Calculated properties

When LuLa2Cl9 (P63, no. 173) is calculated with HSE, the calculated E_g (direct) is 6.28 eV, the ρ is 3.34 g/cm³ and the E_compound − E_competing phases is 67 meV atom⁻¹.